Calculated properties

thermal ALD of W on W(110) using WF₆ followed by AlH₃(N(CH₃)₃) (doses: 10 Pa for 2 s then 100 Pa for 10 s, with 5 s purges) was studied in a mean-field microkinetic model on RPBE//rev-vdW-DF2 (worse than guessing on published processes) (remark: this model missed its lab check; some by-products' volatility is assumed; saturation is unsure, as dense layers rebuild the surface; growth, off the film's composition, with solid AlF3 favoured; the co-reactant alone keeps depositing its own metal; the outcome rests on a by-product's vapour pressure, which is very unsure; the cycles swing, perhaps falsely, and their mean is taken), where its net W growth per cycle (200 °C) equals 0.75 atoms/nm².